Crystal  Space group  Case  Method  Substitution energy [eV]
MoCo2Si3  R3m  antimony replacing silicon (site 1 of 3), 1 in every 12 substituted  r²SCAN  1.88
ordered In0.25Ga0.75N  R3m  cadmium replacing indium, 1 in every 4 substituted  PBEsol  1.93